Calculated properties

Q: What does HSE give for conduction electrons in HoCuPb (P6$_{3}$mc, #186)?
A: The highest power factor over relaxation time (300 K) is 1.5 ×10¹⁰ W/(m K² s), the highest power factor over relaxation time (600 K) is 6.0 ×10¹⁰ W/(m K² s) and the highest power factor over relaxation time (900 K) is 12 ×10¹⁰ W/(m K² s).

Q: What does HSE06 + spin-orbit coupling give for electrons in In2O(PO4) (P-1)?
A: The highest power factor over relaxation time (300 K) is 5.8 ×10¹⁰ W/(m K² s), the highest power factor over relaxation time (600 K) is 16 ×10¹⁰ W/(m K² s) and the highest power factor over relaxation time (900 K) is 26 ×10¹⁰ W/(m K² s).